[r²SCAN+rVV10] Os(0001) coating on HfN(110): work of separation = 4.08 J/m², work of adhesion (at most twice the metal's surface energy) = 4.08 J/m², contact angle = 83.1 degrees, spacing = 2.34 Å
[r²SCAN] copper–rhenium interface: interface energy = 1.16 J/m², work of separation = 3.17 J/m²